First-principles data

Task: estimate the HSE result for Pb substituting for Mg in MgYAu2 [P63/mmc] (1 in 8).
Answer: density of electronic states g(E) within roughly 0.4 eV on either side of the Fermi level 0.436 states/eV per atom

Task: estimate the HSE result for a gold-on-nickel substitution in NiZr₅Sb₃ [No. 193] (sublattice concentration 1/4).
Answer: density of electronic states g(E) within roughly 0.4 eV on either side of the Fermi level 0.477 states/eV per atom

Task: estimate the BEEF-vdW result for a silver-on-palladium substitution (next to 12 Pd) in Pd₄W [No. 166] (sublattice concentration 1/28).
Answer: density of electronic states g(E) within roughly 0.4 eV on either side of the Fermi level 1.062 states/eV per atom

Q: What does r²SCAN+SOC give for Ta2NbCN2 [Cm]?
A: The density of electronic states g(E) within roughly 0.4 eV on either side of the Fermi level is 0.405 states/eV per atom.

Q: What does r²SCAN+rVV10 give for HfNiGe [Pnma]?
A: The density of electronic states g(E) within roughly 0.4 eV on either side of the Fermi level is 0.350 states/eV per atom.

Task: estimate the vdW-DF2 result for PtNbSi [No. 62].
Answer: density of electronic states g(E) within roughly 0.4 eV on either side of the Fermi level 0.617 states/eV per atom

Q: What does GGA-PBEsol give for Pt₂BaP [No. 70]?
A: The density of electronic states g(E) within roughly 0.4 eV on either side of the Fermi level is 0.375 states/eV per atom.

Task: estimate the vdW-DF-C09 result for InLa₆Ge₂ [No. 189].
Answer: density of electronic states g(E) within roughly 0.4 eV on either side of the Fermi level 1.145 states/eV per atom

Q: What does r²SCAN+SOC give for WTi₄Ge₃ [No. 15]?
A: The density of electronic states g(E) within roughly 0.4 eV on either side of the Fermi level is 0.673 states/eV per atom.

Task: estimate the r²SCAN result for GaZnPdRh [No. 99].
Answer: density of electronic states g(E) within roughly 0.4 eV on either side of the Fermi level 0.323 states/eV per atom

Q: What does r²SCAN give for a neutral Al-on-B antisite (3-fold site) in Mn3AlB4 [Pmmm] (32-atom cell) (remark: doubtful: the cells may be in different spin or electronic states, so their differences needn't come from the stated change)?
A: The density of electronic states g(E) within roughly 0.4 eV on either side of the Fermi level is 0.402 states/eV per atom and the spin polarization near EF is 9.90 %.

Task: estimate the optB88-vdW result for a neutral carbon interstitial in Ti₆CO₂ [No. 58] (36-atom supercell) (remark: doubtful: a label or description may not fit the structure that was computed).
Answer: density of electronic states g(E) within roughly 0.4 eV on either side of the Fermi level 0.702 states/eV per atom

Q: What does r²SCAN+rVV10 give for ZnCo₂ScGe₂ [No. 164]?
A: The density of electronic states g(E) within roughly 0.4 eV on either side of the Fermi level is 0.611 states/eV per atom.

Q: What does SG4 give for a platinum-on-copper substitution in CuNiSc [No. 107] (sublattice concentration 1/9)?
A: The density of electronic states g(E) within roughly 0.4 eV on either side of the Fermi level is 0.715 states/eV per atom.

Q: What does optB88-vdW give for an aluminum-on-nickel substitution in Ni₂KSb₂P₂ [No. 71] (x_Al = 25%)?
A: The density of electronic states g(E) within roughly 0.4 eV on either side of the Fermi level is 0.422 states/eV per atom.

Task: estimate the N12 result for an yttrium-on-magnesium substitution in AlB2-type MgB₂ (sublattice concentration 1/8).
Answer: density of electronic states g(E) within roughly 0.4 eV on either side of the Fermi level 0.207 states/eV per atom

Q: What does HSE06+D3(BJ) give for WMoS2Te2 [P21/m]?
A: The density of electronic states g(E) within roughly 0.4 eV on either side of the Fermi level is 0.204 states/eV per atom.

Task: estimate the MS-B86bl result for SnFe₃Hf₂ [No. 194].
Answer: density of electronic states g(E) within roughly 0.4 eV on either side of the Fermi level 0.536 states/eV per atom, spin polarization near EF -9.41 % and maximum site-projected spin moment 1.800 μ_B

Task: estimate the rev-vdW-DF2 result for Ni₄Cu₄Ru [No. 139].
Answer: density of electronic states g(E) within roughly 0.4 eV on either side of the Fermi level 1.154 states/eV per atom, spin polarization near EF -33.74 % and maximum site-projected spin moment 1.257 μ_B

Q: What does TASK give for InY₄Se₃ [No. 139]?
A: The density of electronic states g(E) within roughly 0.4 eV on either side of the Fermi level is 0.254 states/eV per atom.

Q: What does r²SCAN give for a zinc-on-cobalt substitution in Ni₄Pd₅Co₂ [No. 10] (sublattice concentration 1/6)?
A: The density of electronic states g(E) within roughly 0.4 eV on either side of the Fermi level is 0.981 states/eV per atom, the spin polarization near EF is -61.45 %, the net spin magnetization integrated over the cell is 23.24 μ_B and the maximum site-projected spin moment is 2.058 μ_B.

Q: What does r²SCAN+D3(BJ) give for ZrSn3Te8 [P2/m]?
A: The density of electronic states g(E) within roughly 0.4 eV on either side of the Fermi level is 0.496 states/eV per atom.

Task: estimate the HSE result for a substitutional lithium dopant in 2H-Ag (x_Li = 6.25%).
Answer: density of electronic states g(E) within roughly 0.4 eV on either side of the Fermi level 0.254 states/eV per atom

Q: What does HSE give for a neutral vacant selenium site (site 1 of 5) in Sn₃Ge₂Se₁₀ [No. 164] (45-atom supercell)?
A: The density of electronic states g(E) within roughly 0.4 eV on either side of the Fermi level is 0.260 states/eV per atom.